Calculations on InAl2PAs2 (I-4m2) with r2SCAN+D3(BJ) yield a harmonic mean of the directional hole effective masses of 0.252 mₑ.
Calculations on AgAlTe2 (P-4m2) with PBEsol yield a harmonic mean of the directional hole effective masses of 0.196 mₑ, a G_H of 16.33 GPa, an E_Hill of 44.21 GPa, a C11 of 77.41 GPa and a C12 of 29.47 GPa.